interstitial H near the interface of nitrided SiO2 on Si(110), 0.5 Å deep in the amorphous SiO2 measured from interface #1, number of bonds: 1 to N for charge +1 e, 1 to Si for charge -1 e
functional: HSE06
remark: one site in one model; a metastable level; the H stays a proton, with its electrons on the stack's own atoms; this method missed its lab check; includes rebonding
vertical level above valence band of Si (charge -1 to 0): 0.52 eV
relaxation energy after the vertical transition (charge -1 to 0): 0.49 eV
mass-weighted displacement ΔQ between the charge states (0/-1): 6.8 amu^½ Å

interstitial hydrogen near the interfaces of a HfO2/SiO2 bilayer dielectric on Si(001), in a-SiO2 at a distance of 1.3 Å from interface 1, where the upper Si(001) surface meets SiO2, attached to 1 Si when q = +1 and 1 Si when q = -1
functional: HSE06
remark: one site in one model; a metastable level; its rebonding leaves an atom further out short of a bond; this method missed its lab check; includes rebonding
vertical level above valence band of Si (charge 0 to -1): 1.26 eV
relaxation energy after the vertical transition (charge 0 to -1): 1.16 eV
mass-weighted displacement ΔQ between the charge states (0/-1): 18.7 amu^½ Å

interstitial Si near the interface of Si4O5N2 on Si(001), 4.4 Å into the amorphous Si4O5N2 from interface 1, bonded to 1 N + 1 O at charge +2, bonded to 1 H + 1 N + 1 O + 1 Si at charge 0
functional: HSE06
remark: one site in one model; one charge is only metastable; the defect moves or rebonds away from this site; this method missed its lab check; includes rebonding
vertical level above valence band of Si (charge +1 to 0): 1.39 eV
relaxation energy after the vertical transition (charge +1 to 0): 3.12 eV
mass-weighted displacement ΔQ between the charge states (+1/0): 22.8 amu^½ Å